Calculated properties

With DFT-LDA, we obtain for a (11-20) slab of IrRuSi4 [R-3m, rhombohedral] (3.8 Å thick film) (remark: doubtful: it includes the strain energy of another functional's geometry) a surface energy of 1.76 J/m².

In experiments on undoped C (diamond, Fd-3m), the band gap is 5.4 eV (300 K). Calculations on substitutional silicon in diamond (C) (on 1 of 54 sublattice sites) with HSE06@PBE yield a theoretical widest gap near the Fermi level of 4.974 eV and a theoretical gap between filled and empty levels of 4.974 eV.

With MEAM (force field), we obtain for a (100) slab of NiCoFe2 [Pmma, orthorhombic] (7.0 Å thick film) a surface energy of 2.22 J/m².

Calculations on a neutral boron-on-carbon antisite defect in TiCaB4C4 [P4/m, tetragonal] (40-atom simulation cell) with DFT (PBEsol) yield a mean outward shift of the defect site's first shell of neighbours of 0.063 Å and a largest shift of a host atom of 0.133 Å.

With DFT-LDA, we obtain for a 2D sheet of Mo4Se5STe2 a theoretical band gap of 1.50 eV.

With DFT (PBEsol), we obtain for Zn6CdMgO8 [Cm, monoclinic] a mean distance from Mg to its 4 nearest neighbours of 1.978 Å and a mean distance from Cd to its 4 nearest neighbours of 2.151 Å.

Calculations on a (11-20) slab of AlGa2P2As [P3m1, trigonal] (5.9 Å thick film) with DFT (PBEsol) yield a surface energy of 0.89 J/m².

Calculations on Ga3AlIn4N8 [Pm, monoclinic] with SevenNet-0 (machine-learned potential) yield a formation energy of -0.28 eV per atom.